{"compound": "bare Ru(0001) substrate", "system": "ordered monolayer of the phosphonic acid C11H25O3P (R-PO(OH)2 → RPO3H* + ½ H2, R = undecyl), areal density 3.17 nm⁻², 1-molecule supercell", "method": "rev-vdW-DF2", "remark": "this kind of calculation missed its lab check; such tilts were far too large", "inclination of the molecular tails to the surface normal [degrees]": 58}